Computed values

r2SCAN on r2SCAN+rVV10 geometries run on a-SiO2 after densification, one Cl2 molecule, at the bottleneck of one simulation cell, within a ring of 9 Si and 9 O, centered 1.83 Å from the nearest atom of the unperturbed glass, shortest contact Cl···O 2.48 Å (remark: not checked against measurements; the glass is a bond-switching model; for the intact gas, which may also react with the glass) finished: ETS − E_gas for permeation (TS: highest point of the easiest path through the glass, gas: free-gas reference state) = 4.37 eV, migration barrier from the lowest-energy site to the highest saddle point on the most favorable path through the glass = 2.96 eV